Simulation summary

Within GGA-PBEsol, Hf₂Mn₃Ga [R-3m] is found to have a lowest Γ-point phonon frequency excluding acoustic modes (imaginary reported as negative) of 109.3 cm^-1.
Zn₄OTe₃ [P-43m] (+1.5% biaxial strain in the (001) plane) was studied in GGA-PBEsol, where its lowest Γ-point phonon frequency excluding acoustic modes (imaginary reported as negative) equals 55.68 cm^-1.
Within GGA-PBEsol, δ-NbNi₃ (+1.6% biaxial strain in the (010) plane, other dimensions held) is found to have a lowest Γ-point phonon frequency excluding acoustic modes (imaginary reported as negative) of 133.6 cm^-1.
BaPtCu4 [P-6m2] was studied in HSE06, where its lowest Γ-point phonon frequency excluding acoustic modes (imaginary reported as negative) equals 63.34 cm^-1.
Within r²SCAN, AlW₃ [P4/mmm] is found to have a lowest Γ-point phonon frequency excluding acoustic modes (imaginary reported as negative) of 84.38 cm^-1.
Within PET-OMat-S (machine-learned potential), Y₅AlN₆ [Cmmm] (on the lattice of Sc5AlN6) is found to have a lowest Γ-point phonon frequency excluding acoustic modes (imaginary reported as negative) of -249.1 cm^-1.
ScCu₄Ga [Cmmm] was studied in GGA-PBEsol, where its lowest Γ-point phonon frequency excluding acoustic modes (imaginary reported as negative) equals 55.07 cm^-1, its EPC constant λ equals 0.407 and its electron mean free path at 300 K equals 6.910 nm.
Within GGA-PBEsol, BaAl₄GeSi₂ [P4/mmm] is found to have a lowest Γ-point phonon frequency excluding acoustic modes (imaginary reported as negative) of 71.25 cm^-1.
Within BEEF-vdW, BaPb₂N₂ [P-3m1] (on the lattice of BaCd2N2) is found to have a lowest Γ-point phonon frequency excluding acoustic modes (imaginary reported as negative) of 87.08 cm^-1.
BaWO₃ [Pm-3m] was studied in r²SCAN, where its lowest Γ-point phonon frequency excluding acoustic modes (imaginary reported as negative) equals 129.1 cm^-1.
Ag₃Pd [I4/mmm] (on the lattice of Ag3Cu) was studied in HSE06, where its lowest Γ-point phonon frequency excluding acoustic modes (imaginary reported as negative) equals 120.4 cm^-1.
ordered Si₀.₄₃₇₅Ge₀.₅₆₂₅ [P3m1] (+2.4% uniaxial strain along [0001]) was studied in r²SCAN, where its lowest Γ-point phonon frequency excluding acoustic modes (imaginary reported as negative) equals 39.74 cm^-1.
Within r²SCAN, Ga₄BP₄Sb [R3m] (at 9 GPa) is found to have a lowest Γ-point phonon frequency excluding acoustic modes (imaginary reported as negative) of 38.58 cm^-1.
CsCdP [P-6m2] was studied in GGA-PBEsol, where its lowest Γ-point phonon frequency excluding acoustic modes (imaginary reported as negative) equals 60.14 cm^-1.
ordered TiPtGe₀.₅Si₀.₅ [R3m] was studied in GGA-PBEsol, where its lowest Γ-point phonon frequency excluding acoustic modes (imaginary reported as negative) equals 90.23 cm^-1.
Within r²SCAN, Sr₂FeAuO₆ [R-3] (remark: not the ground state; doubtful) is found to have a lowest Γ-point phonon frequency excluding acoustic modes (imaginary reported as negative) of 57.93 cm^-1.
Within PET-OMAD-S (machine-learned potential), InGaAlN₃ [P3m1] is found to have a lowest Γ-point phonon frequency excluding acoustic modes (imaginary reported as negative) of 88.59 cm^-1.
Li₆YLuAs₄ [C2/m] was studied in GGA-PBEsol, where its lowest Γ-point phonon frequency excluding acoustic modes (imaginary reported as negative) equals 85.72 cm^-1.
Within r²SCAN, Pb₃GeO₆ [R-3] (on the lattice of Pb3SnO6) is found to have a lowest Γ-point phonon frequency excluding acoustic modes (imaginary reported as negative) of 64.76 cm^-1.
delta′-niobium mononitride (+1.5% uniaxial strain along [1-100]) was studied in GGA-PBEsol, where its lowest Γ-point phonon frequency excluding acoustic modes (imaginary reported as negative) equals 168.4 cm^-1.
Within GGA-PBEsol, ordered Mg₀.₅Hg₀.₅S [R-3m] (-0.5% biaxial strain in the (0001) plane) is found to have a lowest Γ-point phonon frequency excluding acoustic modes (imaginary reported as negative) of 82.72 cm^-1, an ε∞ (isotropic average) of 6.085, a n_avg (long-wavelength limit, mean over directions) of 2.467 and a Δn (ne − no) of 0.916.
Within r²SCAN+D3(BJ), Sn3S4Se2 [C2/m] is found to have a lowest Γ-point phonon frequency excluding acoustic modes (imaginary reported as negative) of 52.23 cm^-1.
Within HSE06, YMoN₃ [Pmc2₁] is found to have a lowest Γ-point phonon frequency excluding acoustic modes (imaginary reported as negative) of 101.6 cm^-1.
Within r²SCAN, CdGa4P4Se [R3m] (+1% uniaxial strain along [0001]) is found to have a lowest Γ-point phonon frequency excluding acoustic modes (imaginary reported as negative) of 38.15 cm^-1, an ε∞ (isotropic average) of 9.081 and a n_avg (long-wavelength limit, mean over directions) of 3.013.